Crystal & Case & Functional & Atoms-in-molecules (AIM) charge on Ru in the ground state [e] & net Bader charge of the core-ionized ruthenium atom, core-hole charge included [e] \\
\hline
Ru(0001) surface with a 1/4 ML p(2×2) oxygen adlayer in hcp hollow sites & surface Ru atom (bonded to 9 Ru, and to Cl of the adsorbate; 1.2 Å below the adsorbate-free surface's top heavy atom) beside intact adsorbed AlMe2Cl, at a coverage of 0.99/nm² & r²SCAN on r²SCAN+rVV10 geometries & 0.11 & -0.18 \\